DFT results

ISb2Te (R-3m, no. 166)
functional: r2SCAN+rVV10
atomic volume: 35 Å³/atom